Calculated properties

## Ti5In2Sn in I4/mmm
r2SCAN results
density of states N(E) averaged over approximately E_F ± 0.2 eV: 0.941 states/eV per atom

## Y2Ti2Ga2B in C2/m
r2SCAN results
avg. NN distance (Ti): 2.120 Å

## La6PdPt3Ge4 in C2
PET-MAD-S 1.6 (machine-learned potential) results
formation energy: -1.08 eV atom⁻¹

## CaAg4Al8Si in P4mm, neutral Si-on-Ag antisite (site 4 of 4), 28-atom cell
r2SCAN results
average outward movement of the atoms coordinating the defect site: -0.033 Å
maximum atomic displacement in the host lattice: 0.073 Å

## ordered Ta7W0.5Mo0.5 in P4/mmm
PBEsol results
density of states N(E) averaged over approximately E_F ± 0.4 eV: 1.181 states/eV per atom

## Cu2MoBr6, sheet
r2SCAN results
E_vac − E_F: 6.01 eV

## SrPt4Ge12 in Im-3, Si dopant on a Ge site (Si_Ge), Si doping level: 8.33%
r2SCAN results
a-axis length: 8.658 Å
mean dopant-site bond length (CN = 4): 2.453 Å
relative change in volume per atom: -0.881 %

## ordered In0.4Al0.6Sb in Imm2
PBEsol results
volume per atom: 31.2 Å³/atom

## In5N4P in Cm
MS-B86bl results
density of states N(E) averaged over approximately E_F ± 0.4 eV: 0.075 states/eV per atom

## IrCo2Ni2Al5(110) slab in P4mm, 8.2 Å thick layer
r2SCAN results
average distance from each atom to its closest neighbor: 2.444 Å
z_max − z_min of the slab's atomic positions: 6.456 Å
shortest interatomic distance: 2.373 Å

## Hf3AlCN in P-3m1, B dopant on a C site (B_C), substitution level 1/8
r2SCAN results
energy of substitution: 1.43 eV

## BaFeRhAs2 in I-4m2, neutral Fe-site vacancy (V_Fe), 25-atom host supercell, chemical potentials taken from the elemental phases
r2SCAN results
remark: doubtful: a missing or small moment may come from starting with too little spin, or none
formation energy: 0.09 eV

## BaAg2SiSe2Te2(110) slab in Fmm2, 3.6 Å thick layer
PBEsol results
E_vac − E_VBM: 5.29 eV

## L12 Pt3In in Pm-3m
LDA results
density of states N(E) averaged over approximately E_F ± 0.4 eV: 0.651 states/eV per atom

## Co2B (dicobalt boride) in I4/mmm
HSE06 results
magnetization M: 0.71 Bohr magnetons per atom
measured: Co2B (Al2Cu type, I4/mcm): saturation moment per atom 0.507 μB (bulk magnetic measurements)

## Sc3Hf2N4(001) slab in C2/m, 6.7 Å thick layer
r2SCAN results
E_surf: 2.18 J/m²